{"formula": "single Cs atom on S-deficient freestanding monolayer 1T-TiS2, with a closest pair of S atoms removed from the top and bottom surfaces", "case": "adsorbed state, relaxed", "xc": "r2SCAN+rVV10", "remark": "the spin state depends on the k-mesh", "Hirshfeld atomic spin moment, Cs [μ_B]": 0.01, "spin moment of the whole cell (N↑ − N↓) [μ_B]": 4.99}
{"formula": "aminated monoclinic HfO2(001), with 3.8 bridging NH2 and 3.8 bridging OH per nm², then modified (added HF: 5.7 per nm²)", "case": "recoil ejection of NH3 from the surface, centre-of-mass kick of 0.6074 eV on NH3 away from the surface along its normal, not covalently bonded, N lying 0.73 Å below the highest atom, 1.06 nm² cell, 0 K, single run", "xc": "r2SCAN molecular dynamics", "potential energy change ΔV at 20.8 fs along the trajectory [eV]": 0.14, "potential energy change ΔV at 44.8 fs along the trajectory [eV]": 0.31, "potential energy change ΔV at 74.8 fs along the trajectory [eV]": 0.41, "potential energy change ΔV at 113.8 fs along the trajectory [eV]": 0.47}
{"formula": "the reaction CoCl2* → CoCl* + Cl* on Al/Co-terminated CoAl(110) precovered with 17.6 Co per nm²", "case": "0.91 nm² cell", "xc": "RPBE//rev-vdW-DF2", "remark": "may include the slab's own magnetism; it may split as it lands; the barrier may be too high, as the path starts above the reactants' lowest state", "forward activation barrier from the adsorbed reactant [eV]": 0.46}
{"formula": "Si2N2O", "sg": "Cmc21", "case": "B on Si's site next to F on O's site, in its lowest form at each charge", "xc": "HSE06", "remark": "not checked against measurements", "V_rel (q = 0) [Å^3]": -2.8, "slope of the defect formation energy versus biaxial strain in the (001) plane (tensile positive) for charge state 0 [meV/%]": -31, "∂E_form/∂ε for [100] uniaxial loading with free lateral relaxation, tensile strain positive, charge 0 [meV/%]": -64}
{"formula": "fluorine-terminated m-HfO2(-111) with a F surface density of 18.3 nm⁻²", "case": "reaction HfBr2* + F* + HBr(g) → HfBr3* + HF(g) at a top Hf atom (originally bonded to 6 F; already out on the surface, 6.3 Å from its lattice site), reconstructed surface, 1.31 nm² cell", "xc": "r2SCAN+rVV10", "remark": "not checked against measurements; the surface has many rebuilt forms, and lower ones may exist; the surface is metastable, as it has a lower form", "reaction energy for uptake of the ligand [eV]": 0.28}
{"formula": "molecular N2 trapped interstitially in an amorphous In/Ga/Zn oxide, In:Ga:Zn = 5:1:3", "xc": "DD-PBE0", "remark": "a learned potential made the glass; not checked against measurements; a lower hop is often missed; one hop doesn't show how mobile it is", "standard deviation across sites next to voids of the minimum single-jump diffusion barrier of N2 (q = 0) [eV]": 0.82}
{"formula": "rutile SnO2", "sg": "P42/mnm", "case": "In on Sn's site next to Nb on Sn's site, charge +1, spin 1/2, about Cs symmetry, nucleus: In with 6 O at 2.09 to 2.28 Å, part of the defect, 2.28 Å from the atom with the most spin", "xc": "DD-PBE0 on HSE06 geometries", "remark": "the isotropic part lacks core polarization", "¹¹⁵In isotropic hyperfine constant [MHz]": -46.1, "¹¹⁵In dipolar hyperfine coupling T (A∥ = A_iso + 2T) [MHz]": -1.86}
{"formula": "H3PO4-assisted hydrolysis of the Si–N bond in the silicon nitride cluster model Si(NH2)3-NHSiH3 in aqueous solution", "case": "with 3 extra explicit water molecules and 1 M etchant, via an associative route", "xc": "ωB97M-V/C-PCM//B3LYP-D4", "remark": "this method missed its lab check; the change with temperature is unreliable; probably overstates the barrier, as another protonated group would leave first; a lower path may exist; ωB97M-V's Si-N barriers are far below those from measured etch rates", "log10(k_Eyring/s⁻¹) per bond at 80 °C with 1 mol/L etchant": 7.1, "log10(k_Eyring/s⁻¹) per bond at 160 °C with 1 mol/L etchant": 7.5}
{"formula": "amorphous In-Ga oxide (In:Ga = 1:2)", "case": "O atom (bonded to 2 In and 1 Ga at 1.92 to 2.15 Å), defect-free, quenched sample 7", "xc": "r2SCAN with semicore states", "remark": "such values missed their lab check; a learned potential made the glass", "C_Q (e²qQ/h) of ¹⁷O [MHz]": 4.22}
{"formula": "otherwise H-covered Si(110)", "case": "reaction CH3* + H* → CH4(g) (recombinative desorption) at two top atoms that face each other across a trough (Ge-CH3 and Ge-H), 1.25 nm² cell", "xc": "r2SCAN+rVV10", "transition-state interatomic distance of the C–H bond made in the reaction [Å]": 1.35, "R(Ge-C) in the transition-state geometry, bond broken [Å]": 2.27, "R(Ge-H) in the transition-state geometry, bond broken [Å]": 2.02, "lower bound on the imaginary frequency of the transition state [1/cm]": 1225}
{"formula": "TiSi", "sg": "Pnma, no. 62", "case": "vacancy-mediated Ca diffusion, replacing silicon, paired with a silicon vacancy, with b < c < a", "xc": "r²SCAN", "Bader atomic charge of calcium in the transition-state configuration [e]": 0.96, "Ca magnetic moment at the saddle point [μ_B]": 0, "defect relaxation volume in the saddle-point configuration [Å^3]": 14.1, "shortest Ca-Ti interatomic distance at the saddle point [Å]": 2.31}
{"formula": "clean bixbyite Y2O3(111)", "case": "reaction YCl3(N2H4)2* + 3 H* (on O) → Y vacancy holding 3 H + YCl3(N2H4)2(g) at a top Y atom (originally bonded to 5 O), periodic surface cell, 1.94 nm² in area", "xc": "RPBE//r2SCAN+rVV10", "remark": "not checked against measurements; a state may be metastable", "energy cost of releasing the etch product from the surface into the gas phase [eV]": 3.35}
{"formula": "the reactant complex of the gas-phase ligand exchange Ni(acac)2 + Al(CH3)3 → Ni(acac)(CH3) + Al(acac)(CH3)2", "case": "triplet; acac: acetylacetonate", "xc": "PBE0-D3(BJ)//ωB97X-D3(BJ)", "remark": "not checked against measurements; a ground state's spin is unsure", "H − H(separated reactants) at 298 K [kJ/mol]": -102.5}
{"formula": "step in which adsorbed cyclo[CH2CH2CH2CH2CHCH] gives up H to the Si/Ti-terminated TiSi2(131) surface of the C54 phase (axes a < b < c), leaving cyclo[CH2CH2CH2CHCHCH]*", "xc": "r2SCAN+rVV10//rev-vdW-DF2", "remark": "not checked against measurements", "reaction energy at infinite separation of the adsorbed species [eV]": 0.17}
{"formula": "monolayer of MgCl2 sliding over an identically oriented HfS2 monolayer from the AbC AbC to the AbC BcA arrangement", "case": "stacking listed bottom to top, anions in uppercase, layers strained to a common in-plane lattice constant", "xc": "rev-vdW-DF2", "remark": "not checked against measurements; this method probably binds layers somewhat too strongly", "interlayer binding energy in AbC AbC stacking [meV Å⁻²]": 14.73, "barrier to interlayer sliding from the AbC AbC stacking order [meV per unit cell]": 15.25, "ΔE_b/A for sliding out of AbC AbC stacking [meV Å⁻²]": 1.341, "sliding energy barrier from AbC BcA stacking [meV per unit cell]": 6.29}
{"formula": "Zr on Ni's site in amorphous Ni50Ta50", "case": "mean over sites", "xc": "r²SCAN", "remark": "a learned potential made the glass", "QTAIM charge of Zr [e]": 1.15, "atoms-in-molecules (AIM) volume of Zr [Å^3]": 13.6, "magnetic moment per Zr atom [μ_B]": 0, "shortest Zr–X distance (X = any atom) [Å]": 2.46}
{"formula": "the aqueous cleavage of the Si-O bond of Si(OH)3-OAs(OH)2 (a cluster model of arsenic-doped oxide) by HO2⁻ (keeping its O-O bond)", "case": "3 further explicit waters, etchant at 1 mol/L, associative path", "xc": "r2SCAN-D4/SMD//B3LYP-D4", "remark": "this method missed its lab check; the change with temperature is unreliable", "log10(k_Eyring/s⁻¹) per bond at 80 °C with 1 mol/L etchant": 6.3}
{"formula": "amorphous oxide with a metal composition of In:Ga:Zn = 3:1:2", "case": "O atom (bonded to 3 In and 1 Zn; 3.58 Å from the defect) at an O vacancy (charge 0; the missing O was bonded to 3 In and 1 Ga; nearest metals In at 1.5 Å, Ga at 1.8 Å, In at 2.3 Å, In at 2.4 Å and Zn at 3.0 Å)", "xc": "LAK on r2SCAN geometries", "remark": "such values missed their lab check; a learned potential made the glass; it may ionize in a larger cell", "C_Q (e²qQ/h) of ¹⁷O [MHz]": -3.37}
{"formula": "Ti3SiC2", "sg": "P6_3/mmc, no. 194", "case": "vacancy-mediated Y diffusion, replacing silicon, with a silicon-site vacancy as its partner", "xc": "optB86b-vdW on r2SCAN geometries", "remark": "the same calculation in r2SCAN missed its lab check; diffusion in real samples may be far faster", "activation energy of diffusion with equilibrium vacancies, referenced to bulk Si [eV]": 3.32}
{"formula": "gas-phase reaction WCl5 + PH3 → W(PH2)Cl4 + HCl", "xc": "CCSD(T)//ωB97X-D3(BJ)", "remark": "the same calculation in ωB97M-V missed its lab check on activation energies; strong spin-orbit coupling is left out; its basis overbinds saddles with such heavy atoms, so the barrier is probably too low", "H(TS) − H(separated reactants) at 298 K on the doublet (S = 1/2) surface [kJ/mol]": 66.5}
{"formula": "non-crystalline SiO2 with 4.1 F atoms per square nanometre", "case": "ligand transfer F* + Ga(CH3)3 → CH3* + GaF(CH3)2, which hands CH3 to a top Si atom (originally bonded to 3 O and 1 F), periodic surface cell, 1.45 nm² in area", "xc": "r2SCAN+rVV10", "remark": "one patch of a glass that a learned potential made; the surface is metastable, as it has a lower form", "length of the newly formed C-Si bond in the product [Å]": 1.83}
{"formula": "W", "sg": "Pm-3n, no. 223", "case": "S–vacancy complex, preferred of the inequivalent W sites, S surrounded by 8 W, including vacancy formation, S from H2S with evolution of H2", "xc": "r2SCAN+rVV10 on rescaled r2SCAN geometries", "remark": "not checked against measurements", "solution energy E_sol excluding zero-point energy [eV]": 2.18, "solution energy with zero-point vibrational energy (ZPVE) evaluated at the r2SCAN level [eV]": 2.09}
{"formula": "gaseous SiH2(NH2)", "case": "name: amidodihydridosilicon", "xc": "binary-encounter-Bethe (BEB) theory on G0W0 levels//ωB97X-D3(BJ)", "remark": "not checked against measurements", "total electron impact ionisation cross-section at 50 eV [Å²]": 7.12, "total electron impact ionisation cross-section at 70 eV [Å²]": 7.26, "total electron impact ionisation cross-section at 100 eV [Å²]": 6.85, "total electron impact ionisation cross-section at 200 eV [Å²]": 5.21, "total electron impact ionisation cross-section at 500 eV [Å²]": 2.95, "total electron impact ionisation cross-section at 1000 eV [Å²]": 1.77}
{"formula": "dissociation of adsorbed CHCHCHC into adsorbed CCHCHC and H on Mo/Si-terminated tetragonal MoSi2(110)", "xc": "rev-vdW-DF2", "remark": "this method missed its lab check", "forward activation barrier from the adsorbed reactant [eV]": 0.77}
{"formula": "H-terminated Si(100)-(2×1) with one H per dimer atom", "case": "reaction Si-H* + WCl5 → Si-WCl4* + HCl (ligand exchange on a hydrogen-ended surface), simulation box cross-sectional area: 1.18 nm2", "xc": "transition-state theory on rev-vdW-DF2//r2SCAN+rVV10", "remark": "not checked against measurements", "common logarithm of the reaction rate in s⁻¹ per open site under 1 Torr of reactant gas at 100 °C": -2.3, "common logarithm of the reaction rate in s⁻¹ per open site under 1 Torr of reactant gas at 200 °C": -1.8, "common logarithm of the reaction rate in s⁻¹ per open site under 1 Torr of reactant gas at 300 °C": -1.4, "common logarithm of the reaction rate in s⁻¹ per open site under 1 Torr of reactant gas at 400 °C": -1.2, "decadic logarithm of the unimolecular rate constant (s⁻¹) for reaction of the adsorbed complex at 100 °C": 0.6, "decadic logarithm of the unimolecular rate constant (s⁻¹) for reaction of the adsorbed complex at 200 °C": 3.2}
{"formula": "InGaZnO4 (amorphous, low density, 5.24 g/cm³)", "case": "O atom (neighbours Ga at 1.85 Å (which has 4 O), Zn at 1.96 Å (3 O), Ga at 1.97 Å (5 O); 3.08 Å from the defect) at an O vacancy holding one H (charge 0; as H on metal; the missing O was bonded to 2 In and 2 Zn; nearest metals In at 2.0 Å, Zn at 2.2 Å, Zn at 2.2 Å, In at 2.2 Å and Ga at 2.7 Å)", "xc": "r²SCAN", "remark": "a learned potential made the glass; it may ionize in a larger cell; this form is never the stable one in HSE06", "s-orbital spin population in the atom's PAW sphere [electrons]": 0.008, "n_p↑ − n_p↓ within the atomic PAW sphere [electrons]": 0.059}
{"formula": "bare NiAl(110)", "case": "ordered monolayer of the carboxylic acid C7H5F9O2 (R-COOH → RCOO* + ½ H2, R = 1H,1H,2H,2H-perfluorohexyl), 2.89 molecules per nm², 1 per cell", "xc": "rev-vdW-DF2", "remark": "this kind of calculation missed its lab check; such changes were mostly too negative", "work function shift ΔΦ on coating [eV]": 0.09}
{"formula": "4H-SiC", "case": "Ga–Ti complex (Ga_Si–Ti_Si), 4H polytype, charge 0, spin 1/2, on the hexagonal site of Si and the quasi-cubic site of Si, about Cs symmetry, nucleus: Si with 4 C at 1.88 to 1.90 Å, 1.88 Å from the atom with the most spin, mean of 2 alike", "xc": "HSE06", "remark": "probably depends on the cell's size; rough, as it's sensitive to the k-mesh; the isotropic part lacks core polarization", "²⁹Si HFC A_xx (principal value of smallest magnitude) [MHz]": 15.1, "middle principal silicon-29 HFC value by magnitude [MHz]": 23.8, "largest-magnitude principal value of the ²⁹Si hyperfine tensor [MHz]": 24.7}
{"formula": "amorphous gallium zinc oxide with an atomic Ga:Zn ratio of 1:2", "case": "O atom (neighbours Ga at 1.87 Å (which has 4 O), Ga at 1.95 Å (4 O), Zn at 2.07 Å (4 O), Zn at 2.16 Å (4 O); 2.89 Å from the defect) at an O vacancy (charge +2; the missing O was bonded to 3 Zn; nearest metals Zn at 2.1 Å, Zn at 2.7 Å, Zn at 2.7 Å, Ga at 3.2 Å and Zn at 3.3 Å), 1 eV broadening, energies calibrated against the measured ZnO peak", "xc": "r2SCAN with half a core hole", "remark": "such values missed their lab check; a learned potential made the glass; includes a lasting rearrangement of the glass", "O K-edge absorption onset at a cross section of 0.25 Mb [eV]": 532.66, "normalized first moment of the O K-edge XAS spectrum over 528–548 eV [eV]": 539.09, "position of the 1st of 4 absorption peaks at the O K edge [eV]": 534.9, "O K-edge absorption peak energy (2nd of 4 peaks) [eV]": 536.7, "O K-edge photoabsorption peak location (no. 3 of 4) [eV]": 539.1, "energy position of peak 4 of 4 in the O K-edge X-ray absorption near-edge structure [eV]": 546.5}
{"formula": "adsorbate-free Co(0001) surface", "case": "ordered monolayer of the alcohol C12H26O (R-OH → RO* + ½ H2, R = dodecyl), grafting density 5.44 molecules/nm², 2 per simulation cell", "xc": "optB88-vdW on rev-vdW-DF2 geometries", "remark": "not checked against measurements; noisy by about 0.05 eV", "bare-surface work function Φ_0 [eV]": 5.24}
{"formula": "reaction of one gaseous Mo(C6H6)2 with 3 gaseous N2H4 to give solid molybdenum plus one gaseous C6H6, 6 gaseous HCN and 6 gaseous H2", "xc": "optB88-vdW//rev-vdW-DF2", "remark": "this method missed its lab check, putting depositions too far uphill", "reaction energy from total electronic energies [eV]": 5.08, "free energy of reaction, ΔG_r, at 200 °C and a partial pressure of 1 bar for each gas [eV]": -2.87, "free energy of reaction, ΔG_r, at 300 °C and a partial pressure of 1 bar for each gas [eV]": -4.18, "free energy of reaction, ΔG_r, at 400 °C and a partial pressure of 1 bar for each gas [eV]": -5.50}
{"formula": "reaction Mo(C6H6)2* → Mo(cyclo[CCHCHCHCHCH])(C6H6)* + H* on Mo/N-terminated β-Mo2N(001)", "xc": "r2SCAN+rVV10//rev-vdW-DF2", "remark": "the same calculation in rev-vdW-DF2 missed its lab check; an adsorbed state has a lower form, perhaps behind a barrier", "forward activation barrier from the adsorbed reactant [eV]": 0.28}